When Al3 In1 O6 in Cm is calculated with RPBE, the calculated widest gap near the Fermi level is 3.312 eV and the calculated gap between filled and empty levels is 3.312 eV.
When the (010) surface of Ag2Se in Cmcm (15.5 Å film) is calculated with HSE06@PBE, the calculated smallest direct gap is 1.618 eV. In experiments on bulk Ag2Se (P212121), the band gap is 0.07 eV (approximate).
When Ge1 Si3 W2 in Amm2 is calculated with MACE-MPA-0 (machine-learned potential) (remark: without LO-TO splitting), the highest zone-center phonon is 389 cm-1.
We ran rev-vdW-DF2 on the point defect Cl_N^0 in Cl4 N1 Re1 in I4 (24-atom cell, from the pure elements) and found that its formation energy is -0.83 eV.
We ran rev-vdW-DF2 on an isolated sheet of 3R-MoS2 in R3m (1 layer) and found that its calculated smallest direct gap is 1.728 eV.
When a (010)-oriented surface of Si1 Ti1 in Cmmm (10.3 Å film) is calculated with GGA-PBEsol, the surface energy is 1.40 J/m2.
We ran PET-OMat-S (machine-learned potential) on Al1 F9 Fe1 Ga1 in P3m1 (remark: doubtful: the cell and its end members may not have kept one structure) and found that its energy of mixing from FeAl2F9 and FeGa2F9 in the P-3m1 structure is 1.674 meV/atom.
We ran vdW-DF-cx on a neutral S-on-Se antisite in TaMoS2Se2 in P-6m2 (24-atom cell) (remark: doubtful) and found that its density of states within about 0.4 eV of the Fermi level is 0.368 states/eV per atom.
When an isolated sheet of Ga1 In1 S2 in P63mc (3 layers) is calculated with PBE+D3(BJ) (remark: doubtful), the electron affinity is 5.21 eV.
When a (100)-oriented surface of O3 Sn1 Zn1 in C2/m (18.9 Å film) is calculated with LAK, the electron affinity is 5.20 eV.
When the (101) surface of C16 Zr2Ni in I4/mcm (10.0 Å film) is calculated with GGA-PBEsol, the density of states within about 0.2 eV of the Fermi level is 1.148 states/eV per atom.
When the point defect Vac_Ge^0 in C2 Ge1 Si2 Sn1 in P3m1 (24-atom cell) is calculated with MS2, the density of states within about 0.4 eV of the Fermi level is 0.185 states/eV per atom.
When the point defect Ba_Rb in Hg7 Rb2 in P-3m1 (16.7% Ba) is calculated with GGA-PBEsol, the density of states within about 0.4 eV of the Fermi level is 0.383 states/eV per atom.
We ran GGA-PBE on the (110) surface of thortveitite-type In2Ge2O7 in C2/m (5.3 Å film) and found that its ionization potential is 7.41 eV.
We ran DFT-LDA on an isolated sheet of Sb2 Te3 in Pnma (1 layer) and found that its cleavage energy is 0.25 J/m2.
We ran DFT-LDA on WMo3S8 in Pmm2 and found that its calculated widest gap near the Fermi level is 0.799 eV and its calculated gap between filled and empty levels is 0.799 eV.